{"compound": "orthorhombic CaN₆", "space_group": "Fddd", "system": "-3.6% (100) biaxial strain, out-of-plane dimension fixed", "method": "LMBJ", "electron effective mass m* [m_e]": 1.08}
{"compound": "La2MoWN6", "space_group": "R3", "method": "LDA", "remark": "doubtful: it includes the strain energy of another functional's geometry", "formation energy [eV per atom]": -1.31}
{"compound": "tetragonal PbTiO₃", "space_group": "P4mm", "system": "under +0.75% shear between [110] and [001]", "method": "HSE06", "mean nearest-neighbour (NN) spacing [Å]": 1.965, "d_min(O–first shell) [Å]": 1.716, "d_max from O to its first coordination shell [Å]": 1.977}
{"compound": "trigonal AlSe₂", "space_group": "P3̄m1", "method": "rev-vdW-DF2", "formation energy [eV per atom]": -0.57}
{"compound": "tetragonal Ag₂HgGeS₄", "space_group": "I4̄2m", "method": "HSE06", "computed minimum vertical band gap [eV]": 1.309}
{"compound": "Co3PdPtNi3", "space_group": "Fmmm", "method": "r2SCAN", "N(E) within ~0.4 eV of EF [states/eV per atom]": 0.880, "spin polarization near EF [%]": -70.01, "largest on-site spin moment [μ_B]": 2.096}
{"compound": "monoclinic FeRuIr₄", "space_group": "P2/m", "method": "PBEsol+SOC", "net magnetic moment μ [μ_B/atom]": 0.31}
{"compound": "C12H12Br4CuN2", "space_group": "P-1", "system": "+1.6% biaxial strain in the (100) plane", "method": "r2SCAN+rVV10", "remark": "doubtful: a missing or small moment may come from starting with too little spin, or none", "N(E) within ~0.4 eV of EF [states/eV per atom]": 0.084}
{"compound": "rhombohedral LiNaPb₂Cl₆", "space_group": "R3", "system": "R3 site ordering, fraction of unlike pairs = 12%", "method": "PBEsol", "energy difference ΔE with respect to the R3 arrangement having 100% dissimilar-atom pairs [meV atom⁻¹]": 28.40}
{"compound": "monoclinic C₈H₂Cl₄O₄", "space_group": "C2/m", "system": "pressurized to 6 GPa", "method": "BEEF-vdW", "mean atomic volume [Å³/atom]": 12.2}
{"compound": "tetragonal Rb₂SBr₄", "space_group": "I4/mmm", "system": "under +1.5% shear between [100] and [001]", "method": "HSE06", "remark": "doubtful: two programs disagree under PBEsol", "orientationally averaged effective hole mass (harmonic average) [m_e]": 6.952}
{"compound": "α-NiMoO₄", "space_group": "C2/m", "system": "+2.4% (001) biaxial strain, out-of-plane dimension fixed", "method": "PBEsol", "net magnetic moment μ [μ_B/atom]": 0.33}
{"compound": "VCo2Sn", "space_group": "Fm-3m", "method": "PBEsol", "net magnetic moment μ [μ_B/atom]": 0.73, "observed": "saturation moment per atom 0.302 μB (L2_1 Heusler)"}
{"compound": "Ba4CuAuSb2", "space_group": "P4/mmm", "system": "on the lattice of Ba4CuAuAs2", "method": "PBEsol", "remark": "doubtful: the gap is so narrow that the bands may be inverted", "electron effective mass m* [m_e]": 0.13}
{"compound": "orthorhombic Ru₂Ni₃Al₃Si₂", "space_group": "Amm2", "system": "(001) in-plane biaxial strain of +2%", "method": "PET-MAD-S 1.6 (machine-learned potential)", "mean atomic volume [Å³/atom]": 12.3}
{"compound": "Zn4SSe3", "space_group": "Pmm2", "method": "PET-OMat-S+D3(BJ) (machine-learned potential)", "mean atomic volume [Å³/atom]": 21.8}